DFT results

TiAu₄ (space group I4/m)
functional: DFT-LDA
density of states within about 0.2 eV of the Fermi energy: 0.707 states/eV per atom

BaReN₃ (space group Cmcm)
functional: MS-PBEl
average volume per atom: 16.6 Å3/atom

LaY2Cu (space group P4mm)
functional: BEEF-vdW
density of states within about 0.2 eV of the Fermi energy: 1.529 states/eV per atom

BaCoSO (space group P21/m)
functional: r2SCAN+rVV10
remark: doubtful: it includes the strain energy of another functional's geometry
formation enthalpy: -1.89 eV per atom

zincblende GaN, (110) biaxial strain, ε = +1%
functional: PET-OMat-S (machine-learned potential)
directionally averaged lattice thermal conductivity κL at 300 K: 163.5 W/(m·K)
lattice thermal conductivity (κxx + κyy + κzz)/3 at 300 K with one isotope per element: 229.4 W/(m·K)
experiment: GaN (P63mc): thermal conductivity = 2.2 W/(cm K) (n-type)

Sc₂Co₃Ga (space group R-3m)
functional: CHGNet 0.3.0 (machine-learned potential)
average volume per atom: 14.2 Å3/atom

inverse perovskite La₃InO, [110] axis strained uniaxially by +2.25%
functional: GGA-PBEsol
calculated band gap: 0.00 eV
experiment: unstrained La3InO (perovskite, Pm-3m): band gap = 0 eV (a metal, no gap)

Mn4GaAl (space group Cmmm)
functional: r2SCAN+rVV10
remark: doubtful: a missing or small moment may come from starting with too little spin, or none
formation enthalpy: 0.04 eV per atom

Li2O (space group P42/mnm), -3.6% biaxial strain in the (110) plane
functional: HSE06 hybrid DFT
calculated band gap: 5.03 eV
experiment: unstrained Li2O (Fm-3m): band gap = 8.0 eV (single crystal)

MoNi₂Al (space group P4/mmm), shear strain of +1.5% between the [110] and [001] directions
functional: r2SCAN meta-GGA
average nearest-neighbor distance: 2.487 Å
minimum first-shell distance around Ni: 2.438 Å
largest Ni–ligand distance in the first coordination shell: 2.675 Å

Y₂SiMoO₈ (space group I-4), (001) biaxial strain, ε = +2.4%
functional: GGA-PBEsol
minimum optical phonon frequency ω_min at the Γ point (imaginary modes negative): 105.0 cm-1
orientationally averaged electronic relative permittivity εr,∞: 4.757
zero-frequency electronic refractive index (directional average): 2.181
ne − no: -0.100

Zr4S5Se3 (space group Pm)
functional: OFR2
hole eff. mass (directional harmonic avg.): 0.461 m0

CsScO₂ (space group P6₃/mmc)
functional: GGA-PBEsol
hole eff. mass (directional harmonic avg.): 0.996 m0
Hill shear modulus: 54.19 GPa
Young's modulus (Voigt–Reuss–Hill average): 138.3 GPa
stiffness matrix element C11: 221.5 GPa
stiffness matrix element C12: 70.34 GPa

Cu₂TeF₆ (space group P-31m)
functional: HSE06 hybrid DFT
average volume per atom: 14.1 Å3/atom

AgHfSb (space group P4/nmm)
functional: r2SCAN meta-GGA
remark: without LO-TO splitting
maximum zone-center phonon frequency (no LO-TO splitting): 165 cm-1

CsKAsF₆ (space group P3m1)
functional: GGA-PBEsol
formation enthalpy: -2.43 eV per atom

Pb₂ZnI₆ (space group P-31m), same cell size and shape as Pb₂CdI₆
functional: rev-vdW-DF2
minimum optical phonon frequency ω_min at the Γ point (imaginary modes negative): 15.14 cm-1

Ruddlesden-Popper Ba₂SnO₄ (space group I4/mmm), +4.5% strain along [100], no Poisson relaxation
functional: rigid-ion Morse (force field)
strain-induced change in total energy: 16.78 meV per atom
σ_uniaxial (tensile > 0): 6.786 GPa

Cs5RbAu4I2 (space group C2/m)
functional: r2SCAN meta-GGA
remark: doubtful
hole eff. mass (directional harmonic avg.): 1.320 m0

YZn₂Ga (space group Amm2)
functional: GGA-PBEsol
formation enthalpy: -0.47 eV per atom

NbCoSn (space group F-43m)
functional: r2SCAN meta-GGA
formation enthalpy: -0.32 eV per atom

Ta₂Co (space group I4/mcm), under biaxial strain of -3% in the (001) plane, other dimensions fixed
functional: GGA-PBEsol
density of states within about 0.2 eV of the Fermi energy: 0.737 states/eV per atom
strain-induced change in total energy: 51.30 meV per atom
average in-plane stress (σxx + σyy)/2 (tensile > 0): -19.52 GPa

MgTaN2 (space group I41/amd)
functional: HSE06 hybrid DFT
remark: without LO-TO splitting
maximum zone-center phonon frequency (no LO-TO splitting): 602 cm-1

Nb₂Ti₂CN₃ (space group Pm), same cell size and shape as Nb₂W₂CN₃
functional: HSE06 hybrid DFT
calculated band gap: 0.00 eV